Simulation summary

WMo₂CrN₄ (No. 187), (112̄0) face, film thickness 7.0 Å / r²SCAN / density of states within about 0.2 eV of the Fermi level 0.475 states/eV per atom